Compound, Symmetry, Theory, Remark, Result
P4₂/mnm iridium oxide (110)/P-3m1 magnesium chloride (0001) stack, -, r2SCAN+rVV10, -, shortest distance across 2.93 Å; interface dipole 0.215 eV
2D heterostructure molybdenum diselenide/indium monoselenide, -, r2SCAN+rVV10 with HSE06 band edges, -, electron barrier from the lower sheet into the upper 0.227 eV
"P-3m1 tantalum hemicarbide (0001) on P6₃mc aluminum nitride (11-20), lattice match 4", -, r2SCAN+rVV10 with HSE06 band edges, this method failed a lab check: a barrier's change between two metals on one substrate, electron barrier 2.22 eV; hole barrier 3.43 eV
HfTi₂W, "F-43m, no. 216", r2SCAN, -, shear modulus 33 GPa; Young's modulus 92 GPa
"P-3m1 HfS2(0001) on I-42d AgAlS2(101), fit 2", -, r2SCAN+rVV10 with HSE06 band edges, -, valence offset (film less substrate) -0.793 eV; conduction offset (film less substrate) -2.14 eV
Fm-3m strontium sulfide (100)/R3m IGZO (11-20) interface, -, r2SCAN+rVV10 with HSE06 band edges, -, valence offset (film less substrate) 0.838 eV; conduction offset (film less substrate) 1.27 eV
P6₃mc magnesium telluride (11-20)/P-31m lead metaantimonate (10-12) stack, -, r2SCAN+rVV10, -, work of separation 1.43 J/m²; shortest distance across 1.93 Å; interface dipole 0.397 eV
Fm-3m lithium oxide (111)/Pm-3m potassium magnesium fluoride (100) stack, -, r2SCAN+rVV10, -, work of separation 0.816 J/m²; shortest distance across 1.90 Å; interface dipole -1.02 eV